Crystal  Symmetry  Case  Theory  Remark  Change in the relaxed work of separation per Pd atom (its segregation energy from the crystal to the new surface, negative if it embrittles) [eV]  Relative change in the relaxed work of separation (from the pure crystal's) [%]
iridium  Fm-3m  brittle cleavage along a (111) sheet of Pd solutes occupying Ir lattice sites, 3.91 Pd atoms/nm² (1 per 4 primitive surface cells), charge-neutral supercell, cleaved between atomic layers 2.22 Å apart  PBEsol on rescaled r²SCAN geometries  the same calculation in r2SCAN missed its lab check  -0.52  -6.1